First-principles data

Within DFT-r2SCAN, zinc-blende mercury sulfide (+0.5% uniaxial strain parallel to [001]) is found to have a lowest Γ-point phonon frequency excluding acoustic modes (imaginary reported as negative) of 157.0 1/cm.
Within DFT-PBEsol, trigonal Ti3TaC2As2 (space group P3m1) is found to have a lowest Γ-point phonon frequency excluding acoustic modes (imaginary reported as negative) of 110.6 1/cm, a basal-plane resistivity due to electron-phonon scattering at 300 K of 58.82 micro-ohm cm, a phonon-limited resistivity along the c axis at 300 K of 45.35 micro-ohm cm, an electron-phonon coupling strength λ of 0.599 and a mean free path of electrons at 300 K of 3.402 nm.
Within DFT-HSE06, tetragonal Pb5SSe3Te (space group I4mm) (-2.25% uniaxial strain parallel to [001]) is found to have a lowest Γ-point phonon frequency excluding acoustic modes (imaginary reported as negative) of -66.35 1/cm.
monoclinic Ag2HgCl2Br2 (space group C2) was studied in DFT-HSE06, where its lowest Γ-point phonon frequency excluding acoustic modes (imaginary reported as negative) equals 25.41 1/cm.
Within DFT-r2SCAN, GaTaO4 (space group C2/m) is found to have a lowest Γ-point phonon frequency excluding acoustic modes (imaginary reported as negative) of 88.06 1/cm, an average ε∞ of 3.948 and a long-wavelength index of refraction (isotropic average) of 1.987.
rhombohedral Ti2NAs (space group R3m) was studied in MACE-MPA-0 (machine-learned potential), where its lowest Γ-point phonon frequency excluding acoustic modes (imaginary reported as negative) equals 175.7 1/cm.
Within DFT-r2SCAN, rhombohedral ordered In0.8Al0.2N (space group R3m) is found to have a lowest Γ-point phonon frequency excluding acoustic modes (imaginary reported as negative) of 55.44 1/cm.
Within DFT-r2SCAN, WCrSi2C4 (space group P3m1) (on the lattice of WMoSi2C4) is found to have a lowest Γ-point phonon frequency excluding acoustic modes (imaginary reported as negative) of 76.53 1/cm.
beta-krypton difluoride (space group P4_2/mnm) was studied in DFT (LDA), where its lowest Γ-point phonon frequency excluding acoustic modes (imaginary reported as negative) equals 35.98 1/cm.
monoclinic Ba4Au2AsP (space group P2/m) was studied in DFT-r2SCAN, where its lowest Γ-point phonon frequency excluding acoustic modes (imaginary reported as negative) equals 28.12 1/cm, its mean κ_lat (T = 300 K) equals 1.114 W/mK and its average κL at 300 K (isotopically pure) equals 1.115 W/mK.
Within DFT-r2SCAN, wolframite-type MgWO4 (space group P2/c) is found to have a lowest Γ-point phonon frequency excluding acoustic modes (imaginary reported as negative) of 97.73 1/cm.
Within MACE-MPA-0 (machine-learned potential), rhombohedral In2Al5Sb7 (space group R3m) is found to have a lowest Γ-point phonon frequency excluding acoustic modes (imaginary reported as negative) of 24.00 1/cm.
trigonal SnVSe2Te2 (space group P3m1) was studied in r2SCAN+rVV10, where its lowest Γ-point phonon frequency excluding acoustic modes (imaginary reported as negative) equals 12.19 1/cm.
ZrC (space group P6/mmm) was studied in SevenNet-0 (machine-learned potential), where its lowest Γ-point phonon frequency excluding acoustic modes (imaginary reported as negative) equals -236.0 1/cm.
Within DFT-r2SCAN, orthorhombic Zn3TeS2 (space group I2_12_12_1) ((001)-plane biaxial strain: +2%) is found to have a lowest Γ-point phonon frequency excluding acoustic modes (imaginary reported as negative) of 53.83 1/cm, an average ε∞ of 8.423 and a long-wavelength index of refraction (isotropic average) of 2.902.
Within PET-OMat-S (machine-learned potential), InGa2BP4 (space group R3m) (+1% biaxial strain in the (0001) plane, other dimensions held) is found to have a lowest Γ-point phonon frequency excluding acoustic modes (imaginary reported as negative) of 51.10 1/cm.
Within DFT-PBEsol, orthorhombic Sc2TiTe4 (space group Cmmm) (constrained to the Sc2HfTe4 lattice) is found to have a lowest Γ-point phonon frequency excluding acoustic modes (imaginary reported as negative) of 35.98 1/cm.
tetragonal Ni2In2SnSb (space group P-4m2) was studied in DFT-PBEsol, where its lowest Γ-point phonon frequency excluding acoustic modes (imaginary reported as negative) equals 72.22 1/cm, its basal-plane resistivity due to electron-phonon scattering at 300 K equals 12.78 micro-ohm cm, its phonon-limited resistivity along the c axis at 300 K equals 19.08 micro-ohm cm, its electron-phonon coupling strength λ equals 0.301 and its mean free path of electrons at 300 K equals 11.27 nm.
W2GaC (space group R3m) (+2.4% biaxial strain in the (0001) plane) was studied in PET-OMAD-S (machine-learned potential), where its lowest Γ-point phonon frequency excluding acoustic modes (imaginary reported as negative) equals 114.2 1/cm.
Within PET-MAD-S 1.6 (machine-learned potential), orthorhombic CsBi2F7 (space group Cmmm) (uniaxial strain ∥ [001]: +1.5%, transverse dimensions constant) is found to have a lowest Γ-point phonon frequency excluding acoustic modes (imaginary reported as negative) of -45.94 1/cm.
Pd2Ga3 (space group P-3m1) was studied in DFT-r2SCAN, where its lowest Γ-point phonon frequency excluding acoustic modes (imaginary reported as negative) equals 97.34 1/cm.
Rb2ZrCl4Br2 (space group I4/m) was studied in DFT-HSE06, where its lowest Γ-point phonon frequency excluding acoustic modes (imaginary reported as negative) equals 29.17 1/cm.
Within DFT-PBEsol, tetragonal Na2CsNbO4 (space group I-42m) ((001)-plane biaxial strain: -2%) is found to have a lowest Γ-point phonon frequency excluding acoustic modes (imaginary reported as negative) of 91.27 1/cm, an average ε∞ of 3.033, a long-wavelength index of refraction (isotropic average) of 1.742 and a ne − no of 0.007.
Within MACE-MPA-0 (machine-learned potential), orthorhombic YNi4Al (space group Cmmm) is found to have a lowest Γ-point phonon frequency excluding acoustic modes (imaginary reported as negative) of 101.4 1/cm.